Compound & Space group & Theory & Average screening contribution to the Zr 3d5/2 shift [eV] \\
\hline
TiP-type zirconium monoarsenide & #194 & DFT-r2SCAN & -0.03 \\